DFT results

At the LAK level, trigonal CaZnO2 in P3m1 shows an E − E(I41/amd) of 78.04 meV atom⁻¹.

At the SevenNet-l3i5 (machine-learned potential) level, triclinic Rb in P1 shows an E − E(I41/amd) of 0.000 meV atom⁻¹.

At the PET-OMat-S (machine-learned potential) level, cubic MgSc2S4 in Fd-3m (started as I-42d) shows an E − E(I41/amd) of -0.130 meV atom⁻¹.